First-principles data

We ran PBEsol on a Ru2Si(001) slab in Pnma (14.8-Å-thick slab) and found that its mean nearest-neighbor separation is 2.422 angstrom, its slab thickness between the outermost nuclei is 13.28 angstrom and its minimum interatomic distance is 2.330 angstrom.

When a neutral P interstitial in In2GaB3N3P3 in P31m (36-atom cell) is calculated with PBE (remark: doubtful), the total spin magnetic moment of the cell is 0.407 Bohr magnetons and the maximum spin magnetic moment on a single atom is 0.050 Bohr magnetons.

We ran PBE on the (111) surface of Cs2HfCl6 in Fm-3m (11.9 Å film) and found that its electron affinity χ is 2.53 eV.

When a sulfur-on-nitrogen substitution in germanium(IV) nitride (Ge3N4) in I-43d (1 of 16 replaced) is calculated with PBE, the cell parameter a is 7.021 angstrom, the ⟨dNN⟩ (dopant site, 3-fold coordination) is 2.270 angstrom and the relative change in mean atomic volume is 5.465 %.

We ran PBE0@PBE on a HgP4(010) slab in P2_1/c (13.0-Å-thick slab) and found that its electron affinity χ is 3.81 eV.

When the (110) surface of Ni3Sn4 in C2/m (11.4 Å film) is calculated with PBEsol, the surface energy γ is 1.28 J/m².

We ran PBEsol on the (111) surface plane of metallic rhodium (Rh) (6.5-Å-thick slab) and found that its surface energy γ is 2.43 J/m².

When the (11-20) surface of InGaSb2 in P3m1 (8.9 Å film) is calculated with r2SCAN, the computed Eg is 1.14 eV. Experimentally, bulk Ga0.5In0.5Sb (alloy, F-43m) has a band gap of 0.43 eV.

When Sb substituting for W in a sheet of WSeTe (1 in 12) is calculated with PBEsol, the substitutional energy is 3.49 eV.

We ran PBE+D3(BJ) on a 2D form of Bi2Cu3 in P-3m1 (1 layer thick) and found that its mean nearest-neighbor separation is 2.544 angstrom, its thickness between the outermost atoms is 4.350 angstrom and its cell parameter a is 3.998 angstrom.

When GaIn2PAs2 in Cm is calculated with PBEsol, the heat of formation is -0.23 eV atom⁻¹.

We ran MACE-MPA-0 (machine-learned potential) on the (100) surface plane of sodium cuprate(III) (NaCuO2) in C2/m (5.7-Å-thick slab) and found that its surface energy γ is 0.24 J/m².

We ran LDA on a neutral Ag vacancy (next to 12 Ag) in Ag3In in P-3m1 (36-atom cell) (remark: doubtful) and found that its D(E) averaged from about 0.4 eV below to about 0.4 eV above EF is 0.297 states/eV per atom.

When a 2D form of boron nitride (BN) is calculated with PBE, the cell parameter a is 2.512 angstrom, the mean nearest-neighbor separation is 1.451 angstrom, the thickness between the outermost atoms is 0.000 angstrom and the average distance between N and its 3 nearest neighbours is 1.451 angstrom.

When ordered Zn2.5Cd0.5WN4 in P1 is calculated with LDA, the electron band mass is 0.81 m_e.

When S substituting for As (next to 6 Ir and 3 Sc) in ScIrAs in P-62m (11.1% S) is calculated with r2SCAN+rVV10, the D(E) averaged from about 0.4 eV below to about 0.4 eV above EF is 0.373 states/eV per atom.

When the (111) surface plane of diamond (carbon) (16.4-Å-thick slab passivated with hydrogen) is calculated with PBEsol, the surface energy referenced to the bulk and molecular H2 is -0.946 J/m².

When ZnAl2O4 spinel in Fd-3m is calculated with AM05, the heat of formation is -2.61 eV atom⁻¹. Measurements on it find a formation enthalpy of -493.6 kcal/mol (gahnite, 298 K).

We ran PBE on a barium-on-rubidium substitution in B2 rubidium iodide (1 of 16 replaced) (remark: doubtful) and found that its total spin magnetic moment of the cell is 0.250 Bohr magnetons and its maximum spin magnetic moment on a single atom is 0.253 Bohr magnetons.

We ran LDA on a 2D form of β-magnesium dichloride in P-3m1 (1 layer thick) and found that its IP is 8.85 eV.

When rock-salt ScC in Fm-3m is calculated with r2SCAN, the average volume per atom is 12.8 Å^3/atom.

When a Zn2BeS3(11-20) slab in P3m1 (5.5-Å-thick slab) is calculated with HSE06@PBE, the IP is 6.99 eV.

When SbNbS4 in P-6m2 is calculated with LDA (remark: doubtful), the D(E) averaged from about 0.4 eV below to about 0.4 eV above EF is 0.579 states/eV per atom.

We ran MACE-MPA-0 (machine-learned potential) on a MnP-type platinum monosilicide(100) slab (5.6-Å-thick slab) and found that its surface energy γ is 1.42 J/m².

We ran r2SCAN on F substituting for O (site 2 of 4) in CaZn3O4 in R3m (6.25% F) and found that its cell parameter a is 3.354 angstrom, its c is 32.81 angstrom, its ⟨dNN⟩ (dopant site, 4-fold coordination) is 2.182 angstrom and its relative change in mean atomic volume is 1.946 %.

We ran PET-OMAD-S (machine-learned potential) on L12 Au3Pt in Pm-3m and found that its ΘD (elastic) is 157.2 K.

We ran PET-MAD-S 1.6 (machine-learned potential) on InAl2F9 in P-3m1 and found that its VRH shear modulus G is 57.58 GPa, its Hill-averaged Young's modulus is 148.6 GPa, its highest phonon frequency at q = 0 for the cell used in the calculation is 754.9 cm^-1, its ν (Hill average) is 0.290, its aggregate compressional wave velocity VP is 7.477 km s⁻¹ and its aggregate shear-wave velocity VS is 4.066 km s⁻¹.

When an iodine-on-selenium substitution (next to 6 Bi) in GeBi2Se2Te2 in R3m (1 of 8 replaced) is calculated with r2SCAN+rVV10 (remark: doubtful: the k-points may have missed a band edge, or a crossing of bands), the computed max. energy gap near EF is 0.402 eV and the computed electronic gap between occupied and empty levels is 0.000 eV.

We ran PBEsol on neutral interstitial lithium in rutile vanadium(IV) oxide (24-atom supercell) and found that its D(E) averaged from about 0.4 eV below to about 0.4 eV above EF is 0.491 states/eV per atom, its spin polarization P close to the Fermi level is 70.78 %, its total spin magnetic moment of the cell is 8.943 Bohr magnetons and its maximum spin magnetic moment on a single atom is 0.924 Bohr magnetons.

We ran MACE-MPA-0+D3(BJ) (machine-learned potential) on a 2D form of BiSbTe3 in R3m (number of layers: 2) and found that its cleavage energy Ecl is 0.50 J/m².

We ran PET-OMat-S (machine-learned potential) on Se substituting for Te (3-fold site) in In3Te4 in R-3m (1 in 16) (remark: doubtful: it includes the strain energy of another functional's geometry) and found that its substitutional energy is -0.35 eV.

We ran PBE+D3(BJ) on a neutral Se-on-In antisite (site 2 of 2) in epsilon-InSe in P-6m2 (under +2% of biaxial strain in the (0001) plane, 32-atom cell, Se-rich) and found that its energy of formation is 1.27 eV.